DFT results

LaPt2Sn (P6_3/mmc, no. 194) by DFT-r2SCAN -> shear modulus G 38.3 GPa, E-modulus 103 GPa, Poisson coefficient 0.34, mass density 12.1 g/cc, modulus of hydrostatic compression 100 GPa, universal anisotropy index A^U 0.23
V2WMo3 (Cmmm, no. 65) by DFT-r2SCAN -> shear modulus G 106 GPa, E-modulus 279 GPa, Poisson coefficient 0.32, mass density 10.7 g/cc, modulus of hydrostatic compression 257 GPa, universal anisotropy index A^U 0.41
Y2AgO4 (I4/mmm, no. 139) by DFT-r2SCAN -> shear modulus G 41.5 GPa, E-modulus 114 GPa, Poisson coefficient 0.37, mass density 6.25 g/cc, modulus of hydrostatic compression 140 GPa, universal anisotropy index A^U 28
YSc2Mg2 (Cmcm, no. 63) by DFT-r2SCAN -> shear modulus G 21.2 GPa, E-modulus 55.5 GPa, Poisson coefficient 0.31, mass density 2.97 g/cc, modulus of hydrostatic compression 48.0 GPa, universal anisotropy index A^U 5.9